DFT results

DFT (r2SCAN) run on In-Zn-O in the amorphous phase (In:Zn at. ratio 5:1), O atom (bonded to 3 In; 3.17 Å from the defect) at an O vacancy (charge 0; the missing O was bonded to 3 In; nearest metals In at 1.6 Å, In at 1.7 Å, In at 2.0 Å and In at 3.8 Å) (remark: not checked against measurements; a learned potential made the glass; with the core hole its sign may differ) finished: O 1s binding energy shift in the initial-state approximation, relative to the O mean in the pristine film = 0.27 eV, initial-state chemical shift of the O 1s XPS binding energy from the same atom's defect-free value = 0.27 eV